DFT results

Formula; Space group; Functional; Remark; Li2SnF6–Li2SiF6 mixing energy (P321 endmembers as reference) [meV atom⁻¹]
Li6Sn2SiF18; P3, trigonal; optB88-vdW; doubtful: it includes the strain energy of another functional's geometry; 6.956